Simulation summary

Q: What does transition-state theory on HSE06-D3(BJ)//r2SCAN+rVV10 give for the reaction In (adatom) + Ga (top layer) → In (top layer) + Ga (adatom) (an adatom's exchange into the top layer) on clean GaAs (110) (periodic surface cell, 1.35 nm²) (remark: not checked against measurements)?
A: The log10 of the rate constant of crossing the barrier in s⁻¹ (400 °C) is 1.3, the log10 of the rate constant of crossing the barrier in s⁻¹ (550 °C) is 3.4 and the log10 of the rate constant of crossing the barrier in s⁻¹ (700 °C) is 4.9.

Task: estimate the CCSD(T)//ωB97X-D3(BJ) result for gaseous NiPr2 (name: diisopropylaminyl radical) (remark: not checked against measurements).
Answer: adiabatic ionization energy (the cation is rearranged) 5.12 eV, vertical electron affinity 0.55 eV and anion vertical detachment energy 0.95 eV

Q: What does HSE06 on r2SCAN geometries give for an extra Cu atom in amorphous SiO2 of ordinary density, built by bond switching (charge 0, mean over cells' lowest sites) (remark: not checked against measurements; the glass is a bond-switching model)?
A: The solution energy (against a free Cu atom) is 0.15 eV.

Task: estimate the ωB97M-V//ωB97X-D3(BJ) result for gaseous GaH2(NH2) (name: amidodihydridogallium).
Answer: change in the cation's energy on relaxing from the neutral's geometry -0.59 eV

Task: estimate the PBEsol on HSE06 geometries result for N on Si's site next to a vacancy of Si in diamond cubic Si (Fd-3m) (charge 0, spin 1/2, about Cs symmetry, nucleus: N with 3 Si at 1.83 Å, part of the defect, 4.41 Å from the atom with the most spin).
Answer: isotropic ¹⁴N hyperfine coupling a 1.24 MHz, axial ¹⁴N hyperfine coupling b (A∥ = a + 2b) 0.32 MHz, quadrupole coupling eQVzz/h of ¹⁴N -3.06 MHz and net spin on the atom (in its Voronoi cell) 0.007 electrons

Q: What does r2SCAN+rVV10//rev-vdW-DF2 give for layer of Ir adatoms on the (110) surface of IrAl with mixed Al-Ir termination (cell cross-section 1.02 nm^2) (remark: not checked against measurements)?
A: The mean formation energy per adsorbate (1.0 per nm², against Ir(s)) is 1.82 eV and the mean formation energy per adsorbate (15.6 per nm², against Ir(s)) is 0.35 eV.

Q: What does a collision-limit estimate on ωB97M-V//PBE0-D3(BJ) with Lindemann falloff give for the gas-phase reaction WOBr → WO + Br (remark: not checked against measurements; spin-orbit coupling is treated only roughly; a ground state's spin is unsure)?
A: The log10 of an upper bound on the rate constant in s⁻¹ (300 °C, in 100 Pa of N2) is -23.1.

Q: What does RPBE//rev-vdW-DF2 give for the surface reaction SiH3OCH(CH2N(CH3)2)(CH3)(ads) → SiH2OCH(CH2N(CH3)2)(CH3)(ads) + H(ads) on NiSi2(111) with Si termination (remark: it probably has a faster way to split)?
A: The energy of the transition state relative to the gas-phase reactant is 1.38 eV.

Q: What does r2SCAN give for Li on Mg's site in MgO (Fm-3m) (in its lowest form at each charge) (remark: not checked against measurements)?
A: The isotropic principal value of the elastic dipole (positive if it expands the crystal) (charge -1, Fermi level at the valence band top) is 0.1 eV.

Q: What does ωB97M-V/SMD//B3LYP-D4 with no outer waters give for [Hf(SO4)(OH)2(H2O)3](aq) (distorted octahedral, singlet, ligand bound by 1 sulfuryl O; ligand, in any protonation state: sulfate)?
A: The intrinsic atomic orbital charge on Hf is 1.76 e, the intrinsic atomic orbital charge on the SO4 ligand is -1.45 e, the mean intrinsic atomic orbital charge per hydroxide ligand is -0.42 e, the mean intrinsic atomic orbital charge per water ligand is 0.18 e and the intrinsic atomic orbital charge on the most positive H is 0.454 e.

Q: What does r2SCAN+rVV10 give for a surface Hf atom (bonded to 6 O, and to N of the adsorbate; 1.5 Å below the adsorbate-free surface's top heavy atom) beside intact adsorbed ZrCp(NMe2)3 on hydroxylated monoclinic HfO2(-111), with 2.3 terminal OH and 2.3 bridging OH per nm² (coverage 0.76 per nm²)?
A: The shortest bond length Hf-O is 2.07 Å, the longest bond length Hf-O is 2.21 Å and the bond length Hf-N (to the adsorbate) is 2.41 Å.

Q: What does r2SCAN+rVV10 give for Ca-doped polar orthorhombic HfO2 (Pca2₁) with Ca on 3.12% of cation sites and charge-compensating vacancies on 1.56% of O sites (ε = +2% (biaxial), (111) film, Hf31CaO63 SQS supercell, uniform P reversal along the tetragonal-mediated path) (remark: not checked against measurements; the tetragonal structure is no minimum here, so the path may pass by others)?
A: The switching barrier is 48.8 meV per formula unit, the energy of the reversed state relative to the start, with the dopants left in place is 10.7 meV per formula unit, the spontaneous polarization (half the charge switched along c) is 44.4 μC/cm² and the spontaneous polarization (normal to the film) is 25.3 μC/cm².

Task: estimate the transition-state theory on r2SCAN+rVV10 result for the reaction ZnEt2 → C4H9Zn* + H* (by C-H scission; ZnEt2 = diethylzinc) on Mo (110), bare (1.12 nm² periodic slab, gas held at 10 Pa) (remark: this method missed its lab check on sticking probabilities; other bonds change too; with estimated vibrations).
Answer: log10 of the reverse rate constant in s⁻¹ (250 °C) -0.8

Task: estimate the HSE06 on r2SCAN geometries result for an H atom (neighbours Ga at 1.57 Å (which has 4 O); nearest O at 2.27 and 2.41 Å) at interstitial H (charge -1; as H on metal; nearest metals Ga at 1.6 Å, Ga at 2.3 Å, Ga at 2.6 Å, Ga at 2.7 Å and Ga at 3.1 Å) in amorphous Ga2O3 (a-Ga2O3) (remark: such values missed their lab check, which had only other elements; a learned potential made the glass; usually not the lowest form at this charge; includes a lasting rearrangement of the glass).
Answer: quadrupole coupling C_Q of ²H 0.072 MHz and field-gradient asymmetry η 0.18

Task: estimate the scalar-relativistic LDA result for an isolated neutral Fe–Bi atom pair (lowest-lying state found, central collision (b = 0), energy in the centre-of-mass frame) (remark: not checked against measurements; lacks spin-orbit coupling, which matters here).
Answer: distance of closest approach (at 1 eV) 1.853 Å, distance of closest approach (at 3 eV) 1.775 Å, distance of closest approach (at 10 eV) 1.620 Å, distance of closest approach (at 30 eV) 1.412 Å and distance of closest approach (at 100 eV) 1.147 Å

Task: estimate the DD-RSH-CAM result for a Ba-for-Ge substitution (Ba_Ge) in ordered Ge0.25Si0.75 (P-4m2) (ordered alloy) (remark: this method missed its lab check).
Answer: transition level above valence band (0/-1) 0.53 eV and transition level below conduction band (0/-1) 0.36 eV

Q: What does HSE06 on r2SCAN geometries give for a Ga atom (bonded to 4 O at 1.81 to 1.90 Å) (the higher in coupling of 2 such) in amorphous In-Ga-Zn oxide (In:Ga:Zn = 1:3:2) (defect-free, quenched sample 2) (remark: such values missed their lab check; a learned potential made the glass)?
A: The quadrupole coupling C_Q of ⁷¹Ga is -8.0 MHz.

Task: estimate the r2SCAN result for interstitial Co (Co_i) diffusion in NbB2 (P6/mmm).
Answer: magnetic moment of Co (in the lowest state) 0.0 μB, relaxation volume (in the lowest state) 16.1 Å³ and shortest Co-B distance (in the lowest state) 1.91 Å

Task: estimate the r2SCAN-D4//ωB97X-D3(BJ) result for the gas-phase ion-pair formation e⁻ + Ga(NMe2)2 → Ga(NMe2)⁺ + NMe2⁻ + e⁻ (remark: not checked against measurements).
Answer: thermochemical threshold energy at 0 K 7.96 eV

Task: estimate the ωB97M-V//ωB97X-D3(BJ) result for the gas-phase ion-pair formation e⁻ + Co(MeCp)(CO)2 → Co(CO)2⁺ + MeCp⁻ + e⁻ (remark: not checked against measurements).
Answer: thermochemical threshold energy at 0 K 8.36 eV

Task: estimate the ωB97M-V/C-PCM//B3LYP-D4 result for the aqueous-phase reaction in which ClO⁻ oxidizes the Ge-Ge bond of the germanium model cluster Ge(GeH3)(OH)2-GeH3 (3 additional explicit water molecules, 1 M etchant, stepwise oxidation) (remark: this method missed its lab check; ωB97M-V's barriers for Ge and SiGe are far above those from measured etch rates).
Answer: Gibbs energy barrier at 25 °C (largest rise from the reactants or any minimum reached first) 71.7 kJ/mol and log10 of the Eyring rate per bond in s⁻¹ (25 °C, 1 mol/L of etchant) 0.2

Q: What does r2SCAN give for a free-standing (110) nanofilm (thickness 0.78 nm) of Mo3Si (Pm-3n) (9 atomic planes thick, silicon outermost on each side)?
A: The density of states at the Fermi level is 0.559 states/(eV atom).

Q: What does PBEsol ΔSCF on r2SCAN+rVV10 geometries give for a Ru atom (in C7H9Ru; bonded to 5 C, and to 2 O of the surface) of the adsorbed product of the step O-H* + Ru(EtCp)(dmpd) → O-Ru(EtCp)* + Hdmpd (dmpd = 2,4-dimethylpentadienyl) on hydroxylated α-cristobalite SiO2(101) (single silanols, 4.9 OH/nm²) (areal coverage of 0.61 per square nanometer) (remark: not checked against measurements; the product may have lower forms; less sure for a transition metal in a compound)?
A: The core-level Ru 3d5/2 binding-energy shift (relative to Ru bonded to 10 C in gaseous Ru(EtCp)(dmpd)) is 0.52 eV.

Task: estimate the transition-state theory on rev-vdW-DF2//r2SCAN+rVV10 (no better than guessing on published processes) result for the initial uptake of tetrakis(dimethylamido)molybdenum after the inhibitor bis(dimethylamino)dimethylsilane (100 Pa; a layer with a one-molecule gap in each cell wherever it stays) on bare Mo(110) against amorphous Si3N4 having 4.3 NH2 and 4.3 NH sites per nm² (P_prec = 10 Pa) (remark: this method missed its lab check on sticking probabilities; first steps on ideal surfaces, not a film's selectivity; one patch of a glass that a learned potential made; the limits are for a further step that takes 1 s or no time; the reference surface relaxed to a lower form; the slab has a lower form; this approach missed its lab check on selectivity; uptake on Mo(110) is rough).
Answer: lower limit of log10 of the uptake rate on Mo(110) over that on Si3N4 (150 °C) 5.5, lower limit of log10 of the uptake rate on Mo(110) over that on Si3N4 (250 °C) 1.7, lower limit of log10 of the uptake rate on Mo(110) over that on Si3N4 (350 °C) -0.9, upper limit of log10 of the uptake rate on Mo(110) over that on Si3N4 (150 °C) 7.3, upper limit of log10 of the uptake rate on Mo(110) over that on Si3N4 (250 °C) 7.2 and upper limit of log10 of the uptake rate on Mo(110) over that on Si3N4 (350 °C) 6.6

Task: estimate the r2SCAN result for a free-standing 0.62 nm thick (110) film of CoSi (P213) (12 atomic layers, both faces Si-terminated and cut 0.58 Å above the next Co/Si layer) (remark: not checked against measurements; magnetic here, unlike the bulk, perhaps spuriously).
Answer: excess energy over the bulk crystal (0 K) 0.435 eV/atom and excess energy per nominal surface area (0 K) 2.05 J/m²

Task: estimate the PBEsol result for the band of the rock of CH3 bonded to C (mixed with the C-C stretch of CH3 bonded to C; the 3rd highest in wavenumber of 3 such; 3 modes per cell) at the reacting site after the step AsH2C(CH3)3(g) → AsHC(CH3)3* + H* (at two bonded surface atoms (bare Al and bare As)) on clean AlAs(110) (supercell cross-section 1.4 nm²) (remark: not checked against measurements; the product may have lower forms; rough, from few k-points).
Answer: infrared intensity (per cell, summed over both in-plane directions) 1.8 km/mol

Q: What does optB88-vdW//r2SCAN+rVV10 give for the reaction [C4H9S]* + RuCp2 → C5H5* + [C4H9S]Ru(C5H5) (RuCp2 = bis(cyclopentadienyl)ruthenium) at a full inhibitor layer of butanethiol (bound by BuSH → C4H9S* + ½ H2; 5.7 per nm²) on Ru (0001), bare (simulation cell cross-section 1.57 nm²) (remark: not checked against measurements)?
A: The reaction energy (from the separated reactants to the separated products) is 2.99 eV.

Q: What does RPBE//rev-vdW-DF2 give for the reaction CH3C* → CH2C* + H* on Rh(211) (remark: not checked against measurements)?
A: The reaction energy (each species adsorbed separately) is 0.29 eV.

Task: estimate the B2GP-PLYP-D3(BJ)//ωB97X-D3(BJ) result for dissociative electron capture by gaseous CFCl2I to give CCl2I + F⁻ (remark: not checked against measurements).
Answer: thermochemical threshold energy at 0 K 0.94 eV

Task: estimate the r2SCAN result for an O atom (bonded to 1 In, 1 Ga and 2 Zn; 3.34 Å from the defect) at interstitial H (charge +1; as a hydroxyl; nearest metals Ga at 2.4 Å, Zn at 2.6 Å, In at 2.6 Å, Ga at 3.1 Å and Ga at 3.5 Å) in amorphous In-Ga-Zn oxide (In:Ga:Zn = 1:1:4) (remark: such values missed their lab check; a learned potential made the glass; the sign means little, as η is near 1).
Answer: quadrupole coupling C_Q of ¹⁷O -1.75 MHz and field-gradient asymmetry η 0.96

Q: What does CCSD(T)//PBE0-D3(BJ) give for the gas-phase reaction WO(NMe2)4 → W(O)H(NMe2)3 + MeN=CH2 (remark: not checked against measurements)?
A: The activation enthalpy at 298 K (one step) is 153.1 kJ/mol.

Task: estimate the HISS result for Fe on In's site in bixbyite In2O3 (Ia-3) (on the In site with 6 O neighbours at a mean 2.19 Å, net spin 4 μB at charge +1 and 5 μB at charge 0).
Answer: mass-weighted displacement ΔQ between the charge states (+1/0) 2.30 amu^½ Å and largest displacement of an atom between the charge states (+1/0) 0.15 Å